Simulation summary

compound	symmetry	theory	AFQMC cohesive energy [eV/atom]	correlation fraction of the cohesive energy (E_coh^corr/E_coh) [%]
LiBO₂	No. 14	AFQMC on cohesion (with the RPA's size correction)	5.88	27